Task: estimate the WC result for the (010) surface of orthorhombic FeB4 (7.9 Å thick film).
Answer: electron work function 5.83 eV